Calculated properties

LaNaSn (P6₃/mmc), elements: metals; r²SCANh; energy of the cheapest swap of two unlike atoms 1.47 eV
disodium peroxide (P6̄2m); r²SCAN+rVV10; density 2.71 g/cm³; cohesive energy 3.23 eV/atom [lab value: density 2.6 g/cm³ (hexagonal)]
B₃Nb₂ (Cmcm); r²SCAN+rVV10; bulk modulus 291 GPa
Be₈NSb₁₅Si₈ (C2); HSE06 hybrid DFT; formation energy 0.04 eV per atom